The reaction OH* + CF3C2H4SH → C3H4F3S* + H2O on a-Al2O3 slab with 7.2 surface OH per nm² (surface cell area 1.11 nm², p = 10 Pa) was studied in transition-state theory on rev-vdW-DF2//r2SCAN+rVV10 (remark: this method missed its lab check on sticking probabilities; a lower path may exist; one patch of a glass that a learned potential made; the slab has a lower form), where its lg(r_net / s⁻¹) per site, competing pathways excluded, T = 150 °C equals -3.7, its lg(r_net / s⁻¹) per site, competing pathways excluded, T = 250 °C equals -3.4, its lg(r_net / s⁻¹) per site, competing pathways excluded, T = 350 °C equals -3.1 and its lg(r_net / s⁻¹) per site, competing pathways excluded, T = 450 °C equals -2.9.

Within transition-state theory on optB88-vdW//r2SCAN+rVV10, the reaction N-H* + Mo(NMe2)4 → N-Mo(NMe2)3* + HNMe2 (Mo(NMe2)4 = tetrakis(dimethylamido)molybdenum) at a full inhibitor layer of acetylacetone (enol) (bound by Hacac + NH2* → C5H7O2* + NH3; 3.4 per nm²), less one molecule per cell, on a-Si3N4 with 4.3 NH2/nm² and 4.3 NH/nm² (surface cell area 1.16 nm², p = 10 Pa) (remark: not checked against measurements; its edge-sharing tetrahedra may be unusually reactive; its electronic state is in doubt; one patch of a glass that a learned potential made; the slab has a lower form; with estimated vibrations) is found to have a lg(r_net / s⁻¹) per site, competing pathways excluded, T = 150 °C of -31.9, a lg(r_net / s⁻¹) per site, competing pathways excluded, T = 250 °C of -26.3 and a lg(r_net / s⁻¹) per site, competing pathways excluded, T = 350 °C of -22.5.

The reaction O-[C3H9Si]* + InMe3 → O-InMe2* + [C3H9Si]Me (InMe3 = trimethylindium) at a full inhibitor layer of (dimethylamino)trimethylsilane (bound by SiMe3(NMe2) + H* → SiC3H9* + C2H7N; 2.8 per nm²), less one molecule per cell, on a-SiO2 slab with 4.1 surface OH per nm² (surface cell area 1.45 nm², p = 10 Pa) was studied in transition-state theory on optB88-vdW//r2SCAN+rVV10 (remark: not checked against measurements; one patch of a glass that a learned potential made; the slab has a lower form; with estimated vibrations), where its lg(r_net / s⁻¹) per site, competing pathways excluded, T = 150 °C equals -19.8, its lg(r_net / s⁻¹) per site, competing pathways excluded, T = 250 °C equals -16.4 and its lg(r_net / s⁻¹) per site, competing pathways excluded, T = 350 °C equals -14.1.

The reaction [C4H12NSi]* + Zr(NMe2)4 → NMe2* + [C4H12NSi]Zr(NMe2)3* (Zr(NMe2)4 = tetrakis(dimethylamido)zirconium) at a full inhibitor layer of bis(dimethylamino)dimethylsilane (bound by SiMe2(NMe2)2 → SiC4H12N* + C2H6N*; 1.3 per nm²) on bare W(110) slab (surface cell area 1.48 nm², p = 10 Pa) was studied in transition-state theory on rev-vdW-DF2//r2SCAN+rVV10 (remark: not checked against measurements; from a constrained structure, not a true saddle; the final products' energy is unknown; with estimated vibrations), where its lg(r_net / s⁻¹) per site, competing pathways excluded, T = 150 °C equals -35.0, its lg(r_net / s⁻¹) per site, competing pathways excluded, T = 250 °C equals -29.7 and its lg(r_net / s⁻¹) per site, competing pathways excluded, T = 350 °C equals -26.0.

Within transition-state theory on rev-vdW-DF2//r2SCAN+rVV10, the reaction Ru(cymene)(chd) → C16H21Ru* + H* (by C-H scission; Ru(cymene)(chd) = (1,3-cyclohexadiene)(p-cymene)ruthenium) at a full inhibitor layer of aniline (bound by aniline → C6H6N* + ½ H2; 1.9 per nm²), less one molecule per cell, on bare Ru(0001) (1.57 nm² cell, gas at 10 Pa) (remark: not checked against measurements; a higher saddle may lie on the way; assumes that the H is carried off; crowded by its periodic images; with estimated vibrations) is found to have a lg(r_net / s⁻¹) per site, competing pathways excluded, T = 150 °C of 4.2, a lg(r_net / s⁻¹) per site, competing pathways excluded, T = 250 °C of 4.1 and a lg(r_net / s⁻¹) per site, competing pathways excluded, T = 350 °C of 4.1.

The reaction C5H9O2* + H* → tBuCOOH at a full inhibitor layer of pivalic acid (bound by tBuCOOH + OH* → C5H9O2* + H2O; 3.3 per nm²) on a-HfO2 slab with 6.7 surface OH per nm² (surface cell area 1.19 nm²) was studied in transition-state theory on rev-vdW-DF2//r2SCAN+rVV10 (remark: r2SCAN+rVV10 missed its lab check on layers' densities and losses; from a constrained structure, not a true saddle; one patch of a glass that a learned potential made; with estimated vibrations), where its lg(r_net / s⁻¹) per site, competing pathways excluded, T = 150 °C equals -5.2, its lg(r_net / s⁻¹) per site, competing pathways excluded, T = 250 °C equals -0.6, its lg(r_net / s⁻¹) per site, competing pathways excluded, T = 350 °C equals 2.5 and its lg(r_net / s⁻¹) per site, competing pathways excluded, T = 450 °C equals 4.7.

Within transition-state theory on r2SCAN+rVV10, the reaction [C6H17N2Si]* + Ru(tmm)(CO)3 → [C6H17N2Si]Ru(tmm)(CO)2* + CO (Ru(tmm)(CO)3 = tricarbonyl(trimethylenemethane)ruthenium) at a full inhibitor layer of bis(dimethylamino)dimethylsilane (bound by SiMe2(NMe2)2 → SiC6H17N2* + ½ H2; 2.0 per nm²) on bare Mo(110) (1.54 nm² cell, gas at 10 Pa) (remark: not checked against measurements; an upper limit; from a constrained structure, not a true saddle; the final products' energy is unknown; the true top may be higher; with estimated vibrations) is found to have a lg(r_net / s⁻¹) per site, competing pathways excluded, T = 150 °C of -18.7, a lg(r_net / s⁻¹) per site, competing pathways excluded, T = 250 °C of -15.7 and a lg(r_net / s⁻¹) per site, competing pathways excluded, T = 350 °C of -13.6.

The reaction [C5H7O2]* + HfCpCl3 → Cl* + [C5H7O2]Hf(C5H5)Cl2* (HfCpCl3 = trichloro(cyclopentadienyl)hafnium) at a full inhibitor layer of acetylacetone (enol) (bound by Hacac → C5H7O2* + ½ H2; 2.7 per nm²) on bare Cu(111) (1.48 nm² cell, gas at 10 Pa) was studied in transition-state theory on r2SCAN+rVV10 (remark: not checked against measurements; a product has no bond to the surface, and might desorb; from a constrained structure, not a true saddle; the top may be a constrained point on the way into the layer; with estimated vibrations), where its lg(r_net / s⁻¹) per site, competing pathways excluded, T = 150 °C equals -2.2, its lg(r_net / s⁻¹) per site, competing pathways excluded, T = 250 °C equals -2.1 and its lg(r_net / s⁻¹) per site, competing pathways excluded, T = 350 °C equals -2.1.

The reaction MoO2Cl2 → MoO2Cl* + Cl* at a full inhibitor layer of trichloro(propyl)silane (bound by Si(nPr)Cl3 → SiC3H7Cl2* + Cl*; 1.7 per nm²), less one molecule per cell, on clean (100) surface of TiN (surface cell area 1.78 nm², p = 10 Pa) was studied in transition-state theory on rev-vdW-DF2//r2SCAN+rVV10 (remark: not checked against measurements; its electronic state is in doubt; the product can fall back, so it assumes a further step that takes 1 s; with estimated vibrations), where its lg(r_net / s⁻¹) per site, competing pathways excluded, T = 250 °C equals -8.3, its lg(r_net / s⁻¹) per site, competing pathways excluded, T = 400 °C equals -6.2 and its lg(r_net / s⁻¹) per site, competing pathways excluded, T = 550 °C equals -4.9.